We ran DFT (r2SCAN) on a Zn atom (bonded to 4 O; 2.91 Å from the defect) at an O vacancy with one H 2.0 Å away (charge -1; as H on metal; the missing O was bonded to 1 In and 2 Ga; the metals nearest to the vacant site are Ga at 1.5 Å, In at 1.6 Å, Ga at 2.3 Å, Ga at 3.3 Å and Zn at 3.6 Å) in amorphous In-Ga-Zn-O (In:Ga:Zn = 1:4:1) (remark: not checked against measurements; a learned potential made the glass; metals trap two of the electrons, and in HSE06 such forms are almost never as stable as charge +1; without the cell's charged background, about 0.2 eV higher per unit of positive charge; with the core hole its sign may differ) and found that its initial-state Zn 1s core-level shift (CLS) from the mean Zn binding energy in the defect-free film is -0.18 eV and its initial-state Zn 1s core-level binding energy shift relative to the same atom in the defect-free structure is 0.06 eV. When an O atom (neighbours Ga at 1.84 Å (which has 5 O), Zn at 1.97 Å (4 O), In at 2.06 Å (5 O)) in amorphous In-Ga-Zn-O (In:Ga:Zn = 2:3:1) (non-defective cell, melt-quench realization 8, spectrum broadened by 1 eV, photon energies calibrated using the experimental ZnO peak) is calculated with r²SCAN with a full core hole (remark: such values missed their lab check; a learned potential made the glass), the rising-edge energy at 0.25 Mb in the O K-edge absorption spectrum is 531.99 eV, the absorption-weighted mean photon energy ⟨E⟩ at the O K edge from 528 to 548 eV is 538.67 eV, the O K-edge XANES peak energy (peak 1 of 3) is 534.4 eV, the O K-edge NEXAFS peak energy (2nd peak out of 3) is 542.3 eV and the position of the 3rd of 3 oxygen K-edge X-ray absorption peaks is 545.8 eV. When an O atom (bonded to 2 H, and to 2 Hf of the surface; donating an H bond to O) of intact adsorbed H2O on bare (001) surface of monoclinic HfO2 (adsorption density 0.95 nm⁻²) is calculated with PBEsol ΔSCF on r²SCAN+rVV10 geometries (remark: its lab check passed, but had no case like this; the surface is metastable, as it has a lower form; at best metastable, as a reacted form is lower), the binding energy Eb of the oxygen 1s level with respect to the vacuum level of the surface without adsorbates (calibrated to one measured line) is 539.82 eV and the O 1s binding energy shift relative to the substrate peak is 3.64 eV. When an O atom (bonded to 4 In at 2.10 to 2.41 Å) in In2O3 (amorphous) (quenched structure 6, no defects) is calculated with r²SCAN with semicore states (remark: such values missed their lab check; a learned potential made the glass), the NQCC C_Q for ¹⁷O is 2.38 MHz.